Computed values

Within HSE, Zr₄CuNi (I422, no. 97) is found to have a calculated band gap of 0.0 eV. Within GGA-PBEsol, LiCoC₄O₄ (P4̄3m, no. 215) (at 2 GPa) is found to have a calculated band gap of 4.1 eV.